| formula | symmetry | theory | computed E_g^dir − E_g (DD-RSH-CAM) [eV] |
|---|---|---|---|
| CuMg₂InS₄ | I4̄2m, No. 121 | DD-RSH-CAM with spin-orbit coupling | 0.00 |